According to DFT (r2SCAN), Pca2₁ ZrO2 with 6.25% Ba on cation sites, compensated by vacancies on 3.12% of O sites ((001) film at +2% biaxial strain, one quasi-random Zr30Ba2O62 cell, single domain, axis 1 the long one and 3 along the polarization as counted from fluorite) (remark: not checked against measurements) has an elastic constant C11 of 178 GPa, an elastic constant C22 of 258 GPa, an elastic constant C33 of 296 GPa, an elastic constant C23 of 72 GPa, an elastic constant C13 of 48 GPa and an elastic constant C12 of 31 GPa.

At the DFT-LDA level, ZrO2:(Ga,F) in the polar Pca2₁ phase, 6.25% cation-site Ga and 3.12% anion-site F (stress-free, one quasi-random Zr30Ga2O62F2 cell, single domain, axis 1 the long one and 3 along the polarization as counted from fluorite) (remark: not checked against measurements) shows an elastic constant C11 of 360 GPa, an elastic constant C22 of 380 GPa, an elastic constant C33 of 381 GPa, an elastic constant C23 of 132 GPa, an elastic constant C13 of 117 GPa and an elastic constant C12 of 143 GPa.

According to DFT (PBEsol), defective WZ ZnO with an uncompensated vacancy fraction of 2.08% on the O sublattice (stress-free, Zn48O47 cell, single domain) (remark: not checked against measurements) has an elastic constant C11 of 195 GPa, an elastic constant C12 of 116 GPa, an elastic constant C13 of 103 GPa, an elastic constant C33 of 209 GPa and an elastic constant C44 of 36 GPa.

At the DFT (PBEsol) level, Pca2₁ ZrO2 with 3.12% Ba on cation sites, compensated by vacancies on 1.56% of O sites ((111) film at +2% biaxial strain, one quasi-random Zr31BaO63 cell, single domain, axis 1 the long one and 3 along the polarization as counted from fluorite) (remark: not checked against measurements) shows an elastic constant C11 of 278 GPa, an elastic constant C22 of 328 GPa, an elastic constant C33 of 333 GPa, an elastic constant C23 of 104 GPa, an elastic constant C13 of 78 GPa and an elastic constant C12 of 100 GPa.

According to DFT (PBEsol), Pca2₁ Hf0.5Zr0.5O2 with 18.8% Sm on cation sites, compensated by vacancies on 4.69% of O sites (stress-free, one quasi-random Hf13Zr13Sm6O61 cell, single domain, axis 1 the long one and 3 along the polarization as counted from fluorite) (remark: not checked against measurements; the polar phase is strongly distorted; a more distorted form of the stress-free polar phase is lower) has an elastic constant C11 of 304 GPa, an elastic constant C22 of 352 GPa, an elastic constant C33 of 341 GPa, an elastic constant C23 of 130 GPa, an elastic constant C13 of 109 GPa and an elastic constant C12 of 131 GPa.

At the DFT-LDA level, Pca2₁ HfO2 with 6.25% Ba on cation sites, compensated by vacancies on 3.12% of O sites ((001) film at +2% biaxial strain, one quasi-random Hf30Ba2O62 cell, single domain, axis 1 the long one and 3 along the polarization as counted from fluorite) (remark: not checked against measurements) shows an elastic constant C11 of 289 GPa, an elastic constant C22 of 321 GPa, an elastic constant C33 of 318 GPa, an elastic constant C23 of 97 GPa, an elastic constant C13 of 86 GPa and an elastic constant C12 of 87 GPa.

At the DFT-LDA level, Pca2₁ Hf0.5Zr0.5O2 with 3.12% Ca on cation sites, compensated by vacancies on 1.56% of O sites ((001) film at 0% biaxial strain, one quasi-random Zr16Hf15CaO63 cell, single domain, axis 1 the long one and 3 along the polarization as counted from fluorite) (remark: not checked against measurements) shows an elastic constant C11 of 397 GPa, an elastic constant C22 of 391 GPa, an elastic constant C33 of 384 GPa, an elastic constant C23 of 135 GPa, an elastic constant C13 of 135 GPa and an elastic constant C12 of 166 GPa.

According to DFT (r2SCAN), wurtzite AlN alloyed with Ca and Zr at 16.7% and 16.7% of the cation sites, respectively ((0001) film at -1% biaxial strain, one quasi-random Al32Ca8Zr8N48 cell, single domain) (remark: not checked against measurements) has an elastic constant C11 of 272 GPa, an elastic constant C12 of 133 GPa, an elastic constant C13 of 117 GPa, an elastic constant C33 of 239 GPa and an elastic constant C44 of 74 GPa.